solution-phase reaction TiF3(OSi(OH)3) + H3PO4 = TiF3(OP(O)(OH)2) + Si(OH)4 (as written, in water), undissociated species, c = 1 mol/L, pure H2O as implicit solvent only
functional: DLPNO-CCSD(T)/CBS//B3LYP-D4 plus ωB97M-V/SMD solvation
remark: checked against only a few measurements
ΔG at 25 °C: 9.6 kJ mol⁻¹